First-principles data

| Compound | Method | Remark | Result |
|---|---|---|---|
| Sb(0001) on top of C-terminated tungsten carbide-structured WC(0001) | r2SCAN+rVV10 | - | work of interfacial separation per unit area 1.65 J/m^2; W_adh (upper limit 2 × metal surface energy) 0.601 J/m^2; θ_c 0 degrees; metal–substrate distance 1.69 angstrom |
| Cmcm CaAg(010) on R-3c AlF3(0001) | r2SCAN+rVV10 | this method failed a lab check: work of separation | interface separation energy 1.29 J/m^2 |